CaLaAgTe3 in P21/m, calcium monovacancy (V_Ca) by r²SCAN+rVV10 with HSE06 band edges -> E(2-/-) - E_VBM 0.35 eV, E_CBM - E(2-/-) 0.90 eV
monoclinic HfO2 in P21/c, Ca on Hf's site next to W on Hf's site by HSE06 hybrid DFT -> association energy for Fermi energy at mid-gap (> 0 is attractive) 1.16 eV
SrNi2P4 in Fddd, (001)-oriented surface, terminated by a half-occupied layer of Sr over 2 P by r2SCAN meta-GGA -> workfunction 3.2 eV
Tb3WO6(BO3) in P63, tungsten-site niobium (Nb_W) by r²SCAN with HSE06 band edges (remark: further charges may be stable) -> luminescence band width at 300 K for capture of an electron by the defect with charge 0 0.69 eV